compound; space group; case; functional; remark; result
the reaction RhCl(CO)2* → RhCl(CO)* + CO* on Si-terminated MnP-type RhSi(011) (axes b < a < c) precovered with 7.6 Cl per nm²; -; 1.58 nm² cell; harmonic transition-state theory on rev-vdW-DF2; "this method missed its lab check on clean surfaces' barriers; the layer rearranges into a higher form than its reference, and a lower one may exist; any barrier to entering the layer is left out; may be too fast, as any rise to the separated fragments isn't counted"; log10 of the reaction probability per collision from the gas (300 °C, if the layer doesn't block it) 0.0
hydroxylated monoclinic HfO₂(1̄11) surface (2.3 terminal OH/nm², 2.3 bridging OH/nm²); -; "surface O atom (bonded to H and Hf, and to Al of the adsorbate; 0.1 Å above the adsorbate-free surface's top heavy atom) beside the adsorbed product of the step O-AlMe(OiPr)* + H2O → O-Al(OH)(OiPr)* + CH4 (earlier: AlMe2(OiPr) monomer binds at O-H and loses Me as CH4), coverage 0.76 × 10¹⁴ cm⁻²"; r2SCAN on r2SCAN+rVV10 geometries; the product may have lower forms; "Bader charge of O (ground state) -1.41 e; Bader charge of O (with the core hole, counting its charge) -0.90 e"
single Co adatom on Al(111) with Ge in a quarter of its top layer; -; -; PBEsol; "the same calculation in r2SCAN+rVV10 missed its lab check on metal adatoms; the adatom is metastable, as it's lower once it enters or rearranges the surface; functionals disagree on its spin; the added element's arrangement is assumed"; adsorption energy from the free atom (negative if bound) -4.475 eV
amorphous InGaZnO4 with 6.9 OH per nm²; -; band of the O-H stretch of weakly hydrogen-bonded OH bonded to Ga (one mode per cell) at the reacting site before the step O-SiH2(NHtBu)* + H2O → O-SiH2(OH)* + tBuNH2 (earlier: SiH2(NHtBu)2 binds at O-H and loses NHtBu as tBuNH2), 1.2 nm² cell; rev-vdW-DF2; "not checked against measurements; one small patch, and a learned potential made the glass"; infrared intensity (per cell, field normal to the surface) 17 km/mol
the reaction RhH(CO)4* → Rh(CO)4* + H* on Rh(111) precovered with 6.0 CO per nm²; -; 1.01 nm² cell; optB88-vdW//rev-vdW-DF2; "the same calculation in rev-vdW-DF2 missed its lab check on clean surfaces' barriers; a ligand is bound by another atom than usual; an adsorbed state may be short-lived; it may split as it lands; the layer rearranges into a higher form than its reference, and a lower one may exist"; activation barrier from the adsorbed reactant 0.22 eV
Cu; Fm3̄m, cubic; Ni-B pair (Ni on Cu's site and interstitial B), supercell of 108 sites, pair distance 3.13 Å, 3 shared host neighbours, B with 6 neighbouring Cu; RPBE on rescaled r2SCAN geometries; "not checked against measurements; the lone B has another site of nearly the same energy; may not be converged with the k-mesh"; binding energy (positive if they attract) -0.018 eV
the reaction Ni(EtCp)2* → Ni(cyclo[C(CHCH3)CHCHCHCH])(EtCp)* + H* on Al/Ni-terminated NiAl(110) precovered with 1.8 CH3CH(CH2)CH3 per nm²; -; 1.64 nm² cell; r2SCAN+rVV10//rev-vdW-DF2; the same calculation in rev-vdW-DF2 missed its lab check on clean surfaces' barriers; activation barrier from the adsorbed reactant 0.84 eV
cubic O₃Y₂; Ia3̄, cubic; zirconium–oxygen defect pair (Zr_Y–Oᵢ), q = +1, point group C1; r²SCAN; -; "bond length O-O (at the defect) 1.475 Å; net spin moment 0 μB"
clean GaAs(001)-β2(2×4); -; neutral N atom on As's site, surface supercell of 2.55 nm²; ωB97M-V//r2SCAN+rVV10; r2SCAN+rVV10 missed its lab check; "segregation energy from the seventh atomic layer to the top atomic layer (negative if favourable) 0.08 eV; segregation energy from the seventh atomic layer to the third atomic layer (a fourfold site) (negative if favourable) -0.60 eV; segregation energy from the seventh atomic layer to the third atomic layer (a threefold site next to one anion) (negative if favourable) 0.33 eV; segregation energy from the seventh atomic layer to the fifth atomic layer (negative if favourable) -0.32 eV"
bare (010) surface of β-Ga₂O₃; -; "band of the rock of CH3 bonded to N (mixed with the antisymmetric deformation of CH3 bonded to N; the highest in wavenumber of 3 such; one mode per cell) at the reacting site after the step SiMe3(NMe2) → SiMe3* + NMe2*, simulation cell of 1.4 nm²"; PBEsol; "such values missed their lab check in r2SCAN+rVV10; the product may have lower forms"; harmonic wavenumber 1194 cm-1
gas-phase dissociative ionization e⁻ + TaCl4(SMe) → TaCl4 + SMe⁺ (rearranged) + 2 e⁻; -; -; PBE0-D3(BJ)//ωB97X-D3(BJ); not checked against measurements; thermochemical threshold energy at 0 K 10.74 eV
O diffusion along the coincidence interface of Cu(111) with Ta-terminated trigonal Ta2N(0001); -; matched at 13:9 surface cells, rotated by 13.9°, Ta2N strained by -1.2% and -1.2%; PBEsol; "the same calculation in r2SCAN missed its lab check; an idealized interface"; segregation energy from its most stable site in bulk Cu (negative if bound) -2.50 eV